First-principles data

[HSE06] CdSnBr6 [R-3]: Debye temperature from elastic constants = 160.1 K